Calculated properties

crystal & space group & case & functional & result \\
\hline
intermetallic ScHf₃Al₈ & P3m1 & - & r2SCAN & lattice constant a 5.245 Å; lattice constant c 8.699 Å \\
RaCdSbF & P4/nmm & As substituting for Sb, 1 in 8 & r2SCAN & lattice constant a 4.668 Å; lattice constant c 9.977 Å; mean distance from the doped site to its 4 nearest neighbours 2.819 Å; change in volume per atom -1.203 % \\